Within r²SCAN, ZrHf2N in P63/mmc is found to have a volume of 17.5 Å³/atom.